DFT results

Crystal & Symmetry & Case & Theory & Remark & Result \\
\hline
amorphous InGaZnO$_{4}$ cooled from the melt at 270 K/ps & - & O atom (bonded to 1 In and 2 Ga; 3.40 Å from the defect) at an O vacancy holding one H (charge -1; as H on metal; the missing O was bonded to 1 In, 1 Ga and 2 Zn; nearest metals Ga at 1.9 Å, Zn at 2.1 Å, In at 2.3 Å, Ga at 2.4 Å and Zn at 2.5 Å) & HSE06 on r²SCAN geometries & such values missed their lab check; a learned potential made the glass; metals trap two of the electrons, and in HSE06 such forms are almost never as stable as charge +1 & ¹⁷O quadrupole coupling constant (C_Q) 4.85 MHz \\
In-Ga-Zn oxide (amorphous, 2:1:2 metal atomic ratio) & - & O atom (bonded to 3 In and 1 Zn; 3.92 Å from the defect) at interstitial H (charge -1; as H on metal; nearest metals In at 1.8 Å, In at 2.0 Å, In at 3.0 Å, Ga at 3.0 Å and Zn at 3.2 Å) & DFT-r2SCAN & such values missed their lab check; a learned potential made the glass; usually not the lowest form at this charge & ¹⁷O quadrupole coupling constant (C_Q) 3.79 MHz; EFG asymmetry parameter η 0.44 \\
native oxide of tungsten, modeled as amorphous WO$_{3}$ with 4.1 OH per nm² & - & reaction [C4H9S]* + MoCl5 → Cl* + [C4H9S]MoCl4 at a full inhibitor layer of butanethiol (bound by BuSH + OH* → C4H9S* + H2O; 4.1 per nm²), less one molecule per cell,, 1.46 nm² cell & optB88-vdW//r²SCAN+rVV10 & not checked against measurements; one patch of a glass that a learned potential made & net reaction energy with reactants and products at infinite separation -0.10 eV \\
zinc-blende InSb & F-43m & Si on Sb's site & DFT-HSE06 & this method missed its lab check & upper limit of the stable charge-state range 0.00 e; lowest stable charge state -1 e \\
α-alumina & - & $\mathrm{H_{O}}$ & DFT-r2SCAN & this charge state isn't settled; may be far off, from a poor partition & Bader charge on H for defect charge state q = -2 -1.02 e \\
bare Ir(111) & - & C atom (bonded to 2 H and O, and to Ir of the surface) of intact adsorbed HCHO, coverage 0.98 per nm² & r²SCAN ΔSCF on r²SCAN+rVV10 geometries & not checked against measurements; at best metastable, as a reacted form is lower & ΔE$_{B}$(C 1s) relative to C bound to 2 H and O in gaseous HCHO, after adding the work function Φ of the adsorbate-free surface -4.76 eV; initial-state part of the C 1s shift (relative to C bonded to 2 H and O in gaseous HCHO, after adding the adsorbate-free surface's work function) -0.28 eV; final-state (screening) part of the C 1s shift (relative to C bonded to 2 H and O in gaseous HCHO, after adding the adsorbate-free surface's work function) -4.48 eV \\
Mo(110) slab with a p(2×1) array of O adatoms in threefold-coordinated hollows (½ monolayer) & - & surface Mo atom (bonded to O and 10 Mo, and to O of the adsorbate; 1.1 Å below the adsorbate-free surface's top heavy atom) beside intact adsorbed EtOH, coverage 0.89 per nm² & RPBE ΔSCF on r²SCAN+rVV10 geometries & - & Mo 3d5/2 core-electron binding energy (CEBE) from E$_{F}$ on a scale anchored to one measured line 228.14 eV; ΔBE(Mo 3d5/2) vs. the substrate peak 0.24 eV \\
diamond cubic Si & Fd-3m & vacancy of Si next to interstitial H, charge 0, spin 1/2, about Cs symmetry, nucleus: Si with 4 Si at 2.36 Å, 3.8 Å from the atom with the most spin & PBEsol on HSE06 geometries & - & net unpaired spin inside the atomic Voronoi polyhedron 0.036 electrons \\
breaking of the silicon-silicon bond in Si(OH)F$_{2}$-SiH$_{3}$ (a molecular model of silicon) by the OH⁻ ion in water & - & 3 further explicit waters, etchant at 1 mol/L, an alternative to the lowest path found, associative path & LC-ωPBE-D3(BJ)/SMD//B3LYP-D4 & this method missed its lab check & ΔG‡(25 °C, largest rise from reactants or any earlier minimum) 66.2 kJ/mol \\
the gas-phase dissociative ionization e⁻ + CdCl2 → CdCl⁺ + Cl + 2 e⁻ & - & - & B2GP-PLYP-D3(BJ)//ωB97X-D3(BJ) & not checked against measurements & thermochemical threshold at 0 K 12.47 eV \\
reaction Ru(dmbd)(CO)3* → Ru(CO)3* + dmbd* on Ru(0001) precovered with 7.5 O per nm² & - & 1.59 nm² cell, dmbd: 2,3-dimethylbutadiene & harmonic transition-state theory on RPBE//rev-vdW-DF2 & an adsorbed state may be short-lived; a lower path may have been missed; only an estimate, as no saddle converged; may be too fast, as any rise to the separated fragments isn't counted; the reactant is unbound in this method, so this means little & log10 k$_{fwd}$ (s⁻¹) at 200 °C 9.4; log10 k$_{fwd}$ (s⁻¹) at 300 °C 10.5; log10 k$_{fwd}$ (s⁻¹) at 400 °C 11.2 \\
amorphous In-Ga-Zn oxide (In:Ga:Zn = 10:1:1) & - & O atom (bonded to 3 In; 2.92 Å from the defect) at an O vacancy (charge +2; the missing O was bonded to 4 In; nearest metals In at 2.1 Å, In at 2.4 Å, In at 2.6 Å, In at 2.6 Å and Zn at 3.4 Å) & DFT-r2SCAN & not checked against measurements; a learned potential made the glass; without the cell's charged background, about 0.2 eV higher per unit of positive charge; with the core hole its sign may differ & initial-state chemical shift of the O 1s binding energy from its mean in the defect-free film -0.33 eV; initial-state oxygen 1s core-electron binding energy minus that of the same atom without the defect 0.29 eV \\
hydroxylated monoclinic HfO2(-111), with 2.3 terminal OH and 2.3 bridging OH per nm² & - & C atom (bonded to O and Mo, and to O of the surface) of intact adsorbed Mo(CO)6, coverage 0.76 per nm² & r²SCAN ΔSCF on r²SCAN+rVV10 geometries & not checked against measurements; a bond of the surface opens & initial-state part of the C 1s shift (relative to C bonded to O and Mo in gaseous hexacarbonylmolybdenum) 0.11 eV \\
wurtzite gallium nitride & - & $\mathrm{Vac_{Ga}}$-$\mathrm{B_{Ga}}$ associate, net spin 2 μB at charge +1 and 3 μB at charge 0 & DFT-HSE06 & the same atoms are lower as another defect; may be a broken-symmetry spin state; the spin is unsure & generalized coordinate change ΔQ, charge states +1/0 1.75 amu^½ Å; largest atomic displacement between the +1 and 0 charge states 0.18 Å \\
reaction (MeCp)* + O* → cyclo[C(CH2)CHCHCHCH]* + OH* on Rh(211) & - & - & rev-vdW-DF2 & - & length of the breaking C-H bond in the transition state 1.35 Å; H-O separation at the saddle point for the nascent bond 1.40 Å; magnitude of the TS imaginary frequency with the slab atoms held fixed 1545 cm-1; q$_{Bader}$(ads) at the TS -0.73 e; zero-point energy correction to the forward activation energy -0.14 eV \\
TiN & Fm-3m & free-standing 1.06 nm thick (100) film, 5 atomic layers, 300 K, current along [011] & RPBE on rescaled r²SCAN geometries & not checked against measurements & ballistic conductance per unit width 17.4 G₀/nm; area-normalized ballistic conductance 1.26 ×10¹⁵ S/m²; ballistic G/A as a fraction of the bulk value 1.03; conductivity ratio σ/σ$_{bulk}$ assuming equal, constant relaxation times 0.968 \\
dimerized Si$_{0.5}$Ge$_{0.5}$(100) (2×1) with one Cl adsorbed on every dimer atom & - & recoil ejection of GeCl from the surface, kick along the outward normal to the group GeCl as a whole, which has 2 Ge-Ge and 1 Ge-Si bonds to the surface and whose Ge lies 2.05 Å below the highest atom, 1.22 nm² cell at 0 K, one trajectory after a recoil of 7.011 eV & r²SCAN molecular dynamics & - & upward displacement of the GeCl after 15.48 fs 0.540 Å; upward displacement of the GeCl after 31.81 fs 1.04 Å; upward displacement of the GeCl after 50.45 fs 1.51 Å; upward displacement of the GeCl after 76.58 fs 2.06 Å; upward displacement of the GeCl after 100.43 fs 2.50 Å; upward displacement of the GeCl after 132.23 fs 3.01 Å \\
wurtzite AlN alloyed with Mg and Si at 8.33% and 8.33% of the cation sites, respectively & - & (0001) film at +1% biaxial strain, one quasi-random Al40Mg4Si4N48 cell & r²SCAN+rVV10 & not checked against measurements & longitudinal bulk acoustic wave velocity along the c axis, open circuit 10.71 km/s \\
reaction Ir(Me-amd)* → Ir(CH3NC(CH3)NCH2)* + H* on Al/Ir-terminated IrAl(110) & - & Me-amd: N,N'-dimethylacetamidinate & r²SCAN+rVV10//rev-vdW-DF2 & the same calculation in rev-vdW-DF2 missed its lab check & activation energy from the adsorbed reactant 0.44 eV \\
gaseous Pd(PF3) & - & name: (trifluorophosphine)palladium & CCSD(T)//ωB97X-D3(BJ) & not checked against measurements & ionisation energy (vertical) 8.94 eV; IE_ad 8.58 eV; electron affinity (vertical) 0.66 eV; electron affinity E(optimized neutral) − E(optimized anion) 0.76 eV; vertical electron detachment energy of the anion 0.86 eV \\
a-In-Ga-O (cation ratio In:Ga = 1:2) & - & O atom (neighbours Ga at 2.03 Å (which has 5 O), In at 2.08 Å (5 O), In at 2.11 Å (6 O), Ga at 2.12 Å (6 O)), defect-free, quenched sample 2 & DFT-r2SCAN & not checked against measurements; a learned potential made the glass & initial-state chemical shift of the O 1s binding energy from its mean in the defect-free film -0.45 eV \\
SiCl4 adsorbed on GaAs(100)-(2×2), ending in As dimers with one H each & - & coverage 0.78 per nm², intact & r²SCAN+rVV10 & not checked against measurements & adsorption energy E$_{ads}$ (negative = exothermic) -0.41 eV \\
a regular Al-O bond near the interface of amorphous ZrO2 on amorphous Al2O3 & - & 1.0 Å into the amorphous Al2O3 from interface 1, total charge 0, reaction: among the atoms of Al-O + HF, a step that breaks Zr-F, Zr-F, O-Al, O-H and Al-O and forms O-H, Al-F and Al-F & HISS & one path at one site in one model; a more direct path may be much lower; an end point may not be fully relaxed; not checked against measurements & energy of the transition state with respect to the neutral site plus free HF 1.13 eV \\
amorphous Al2SiO5 & - & one He atom, at one cell's bottleneck, in a ring of 2 Al, 3 Si and 5 O atoms, centred 1.67 Å from the nearest atom of the undisturbed glass, closest contact He to O 2.08 Å & transition-state theory on r²SCAN+rVV10 & not checked against measurements; a learned potential made the glass; uncertain by an order of magnitude or more; a real film may be far more permeable & log_10 of the 25 °C dilute-gas permeability through that cell, expressed in mol s⁻¹ m⁻¹ Pa⁻¹ -29.8; log_10 of the 200 °C dilute-gas permeability through that cell, expressed in mol s⁻¹ m⁻¹ Pa⁻¹ -23.7; log_10 of the 400 °C dilute-gas permeability through that cell, expressed in mol s⁻¹ m⁻¹ Pa⁻¹ -20.7; log_10 of the 900 °C dilute-gas permeability through that cell, expressed in mol s⁻¹ m⁻¹ Pa⁻¹ -17.6 \\
amorphous SiO$_{2}$ with 4.1×10¹⁴ OH/cm² & - & tetrakis(tert-butoxo)hafnium adsorbed on a full inhibitor layer of bis(dimethylamino)dimethylsilane (bound by SiMe2(NMe2)2 + H* → SiC4H12N* + C2H7N; 2.1 per nm²), 1.45 nm² cell & transition-state theory on HSE06-D3(BJ)//r²SCAN+rVV10 & not checked against measurements; crowded by its periodic images; one patch of a glass that a learned potential made; the slab has a lower form; with estimated vibrations & Arrhenius activation energy of molecular desorption at 250 °C 0.88 eV; decadic logarithm of the molecular desorption rate constant in s⁻¹ at 150 °C 10.3; decadic logarithm of the molecular desorption rate constant in s⁻¹ at 250 °C 12.3 \\
Al/Sc-terminated Al$_{3}$Sc(111) with B in a subsurface interstitial position & - & 1.1 B atoms/nm², most stable site up to 2.15 Å deep & BEEF-vdW on rescaled rev-vdW-DF2 geometries & the same calculation in rev-vdW-DF2 missed its lab check on pure metals; a host atom moved far off its site & boron absorption energy (gas reference: BH$_{3}$ minus 3/2 H$_{2}$, negative for exothermic uptake) -0.24 eV; relative energy (on-surface boron taken as zero) -0.04 eV \\
amorphous In-Ga-Zn oxide (In:Ga:Zn = 1:2:1) & - & In atom (bonded to 5 O and 1 H; to 6 O without the defect; 2.17 Å from the defect) at interstitial H (charge -1; as H on metal; nearest metals Zn at 1.6 Å, In at 2.2 Å, Ga at 2.2 Å, Ga at 3.3 Å and Zn at 3.6 Å) & HSE06 on r²SCAN geometries & such values missed their lab check, which had only other elements; a learned potential made the glass; usually not the lowest form at this charge; includes a lasting rearrangement of the glass & indium-115 quadrupolar coupling C_Q 304 MHz \\
hydroxylated bixbyite Y$_{2}$O$_{3}$(111), with 3.1 bridging OH per nm², after replacing 0.5 OH per nm² by Cl & - & 1.94 nm² cell & r²SCAN+rVV10 & - & mean net atomic charge (Bader) of added Cl with 3 Y neighbours -0.83 e; average Cl-Y distance for added Cl with 3 bonded Y neighbors 2.946 Å \\
dissociative electron attachment to gas-phase OsI4 yielding I⁻ and OsI3 & - & - & CCSD(T)//ωB97X-D3(BJ) & not checked against measurements & thermochemical threshold at 0 K -0.85 eV \\
Y,Ta-codoped polar orthorhombic ZrO$_{2}$ (Pca2₁) with 6.25% Y and 6.25% Ta on the cation sites & - & (001) film at 0% biaxial strain, one quasi-random Zr28Y2Ta2O64 cell, uniform polarization reversal with oxygen crossing the cation planes, through Pbcm & DFT-r2SCAN & not checked against measurements & polarisation switching barrier 142.3 meV per formula unit; energy offset of the reversed-polarization state from the starting state, without dopant migration -0.3 meV per formula unit; P$_{s}$ = ΔP/2 along the c axis 68.4 μC/cm2 \\
amorphous Si3N4 with 4.3 NH2 and 4.3 NH per nm² & - & reaction [C4H11O3Si]* + Mo(CO)6 → [C4H11O3Si]Mo(CO)5* + CO at a full inhibitor layer of butyltrihydroxysilane (bound by Si(nBu)(OH)3 + NH2* → SiC4H11O3* + NH3; 3.4 per nm²), 1.16 nm² cell, gas at 10 Pa & transition-state theory on rev-vdW-DF2//r²SCAN+rVV10 & not checked against measurements; from a constrained structure, not a true saddle; its edge-sharing tetrahedra may be unusually reactive; one patch of a glass that a learned potential made; the slab has a lower form; with estimated vibrations & Arrhenius activation energy at 250 °C, relative to the adsorbed state 1.84 eV; log k (base 10, k in s⁻¹) for the surface reaction from the adsorbed state at 250 °C -5.5; log10 of the fraction of impinging molecules that react at 250 °C -18.9 \\
SiCl$_{2}$N(CH$_{3}$)$_{2}$* on Si-terminated IrSi(011) (setting with b < a < c) & - & - & rev-vdW-DF2 & this method missed its lab check & formation energy relative to CH$_{4}$(g), NH$_{3}$(g), SiH$_{4}$(g), HCl(g) and H$_{2}$(g) -2.70 eV \\